crystal & case & method & minimum Fe–Fe distance within the cluster [angstrom] & shortest distance to a surface S atom [angstrom] & sum of the Bader charges of the cluster atoms [e] & m$_{s}$ of the cluster (Hirshfeld, net) [μ_B] & cluster–support adhesion energy, E$_{adh}$ (gas-phase cluster fixed in the adsorbed geometry as reference, positive for binding) [eV] \\
\hline
Fe_3 cluster adsorbed on a freestanding MoS$_{2}$ monolayer with a top-side S vacancy concentration of 1/16 & lowest in energy among the heaped or upright isomers & r²SCAN+rVV10 & 2.19 & 2.29 & 0.76 & 9.0 & 5.11 \\